Calculated properties

Q: What does DD-PBE0 give for diffusion of the pair of substitutional As and a vacancy on Si sites along the Σ19 (331)[1-10] symmetric tilt grain boundary in diamond-cubic Si (in the 0 charge state) (remark: not checked against measurements; its electronic state is unsure)?
A: The energy of the segregated defect minus that of the same defect in bulk Si is -0.98 eV.